DFT (r2SCAN) run on Cl substituting for Sc at the Σ11 (113)[1-10] symmetric tilt grain boundary in L12 Al3Sc, substituting for Sc 1.6 Å from the boundary plane, one solute atom per 1.11 nm² (remark: not checked against measurements; the solute relaxes over 1 Å off that site) finished: solute binding energy relative to a substitutional site in bulk Al₃Sc, negative if bound = -0.19 eV